We ran r2SCAN+rVV10 on gallium(III) telluride (#44) and found that its shortest Ga–Te distance is 2.56 Å. We ran r2SCAN+rVV10 on MgPSeS2 (C2/m) and found that its shortest P–S distance is 2.03 Å, its shortest P–Se distance is 2.19 Å and its shortest Mg–S distance is 2.62 Å. We ran r2SCAN+rVV10 on CsYbCl3 (Pm-3m) and found that its shortest Yb–Cl distance is 2.68 Å and its shortest Cs–Cl distance is 3.79 Å. We ran r2SCAN+rVV10 on BaSr2S3 (#164) and found that its shortest Sr–S distance is 3.03 Å and its shortest Ba–S distance is 3.15 Å. When CaIn2F8 (#12) is calculated with DFT (r2SCAN), the shortest In–F distance is 2.02 Å and the shortest Ca–F distance is 2.16 Å. When Na5TlF8 (#82) is calculated with DFT (r2SCAN), the shortest Tl–F distance is 2.21 Å and the shortest Na–F distance is 2.26 Å. When BaNb2O3(AsO4)2 (#166) is calculated with DFT (r2SCAN), the shortest As–O distance is 1.65 Å, the shortest Nb–O distance is 1.89 Å and the shortest Ba–O distance is 2.90 Å. When LuPtP (#187) is calculated with DFT (r2SCAN), the shortest Pt–P distance is 2.35 Å and the shortest Lu–Pt distance is 3.02 Å. When MgBeSe2 (#122) is calculated with DFT (r2SCAN), the shortest Be–Se distance is 2.26 Å and the shortest Mg–Se distance is 2.57 Å. We ran DFT (r2SCAN) on RbCuF3 (I4/mcm) and found that its shortest Cu–F distance is 1.88 Å and its shortest Rb–F distance is 2.91 Å. When SrDy2O4 (#62) is calculated with DFT (r2SCAN), the shortest Dy–O distance is 2.21 Å and the shortest Sr–O distance is 2.61 Å. When tungsten dinitride (#227) is calculated with DFT (r2SCAN), the shortest W–N distance is 1.84 Å.